Computed values

trigonal Ba3Sc2WO9 (P-3m1) / HSE06 / calculated Eg (direct) 3.957 eV